Computed values

Within r2SCAN+rVV10, C22H30MnN12O8 in P-1, triclinic is found to have a nearest neighbours (O–H) of 0.98 Å, a nearest neighbours (C–H) of 1.08 Å, a nearest neighbours (C–O) of 1.22 Å, a nearest neighbours (N–N) of 1.31 Å, a nearest neighbours (C–N) of 1.33 Å and a nearest neighbours (Mn–O) of 2.16 Å.

Within r2SCAN meta-GGA, YSc2PtAu2In3 in Amm2, orthorhombic (remark: metallic, and in good metals electrons carry most of the heat) is found to have a bulk over shear modulus of 2.44, a longitudinal sound speed of 4.06 km/s, a transverse sound speed of 2.09 km/s, a mean sound speed of 2.34 km/s, a Debye temperature of 253 K and a minimum lattice thermal conductivity of 0.60 W/(m K).

Within r2SCAN+rVV10, Ce4N2Te2Se in C2/m, monoclinic is found to have an electrons per atom (filled shells, Te 5s) of 1.7, a band centre from the Fermi level (filled shells, Te 5s) of -11.34 eV, an electrons per atom (filled shells, Te 5p) of 4.6, a band centre from the Fermi level (filled shells, Te 5p) of -2.91 eV, an electrons per atom (filled shells, Se 4p) of 4.5 and a band centre from the Fermi level (filled shells, Se 4p) of -4.01 eV.

Within r2SCAN meta-GGA, Sc2Ni12P7 in P-6, hexagonal is found to have a shear modulus of 74.2 GPa, a Young's modulus of 198 GPa, a Poisson ratio of 0.33, a density of 6.82 g/cm³, a hydrostatic bulk modulus of 194 GPa and a universal anisotropy index of 0.03.

LaMgPt2Zn2 in P-3m1, trigonal was studied in r2SCAN meta-GGA, where its states at the Fermi level per eV per atom of its element (La 5d) equals 0.45, its states at the Fermi level per eV per atom of its element (La 4f) equals 0.086, its states at the Fermi level per eV per atom of its element (Pt 5d) equals 0.12 and its states at the Fermi level per eV per atom of its element (Zn 3d) equals 0.006.

Sr3Nb2VO9 in P-3m1, trigonal was studied in r2SCAN+U, where its nearest neighbours (Nb–O) equals 1.93 Å, its nearest neighbours (V–O) equals 2.03 Å and its nearest neighbours (Sr–O) equals 2.82 Å.

PdUCl6 in C2/m, monoclinic was studied in r2SCAN+rVV10, where its electron effective mass equals 2.60 electron masses.

ScZr2Ni9 in R-3m, rhombohedral was studied in r2SCAN meta-GGA, where its magnetic moment equals 0.05 μB per atom.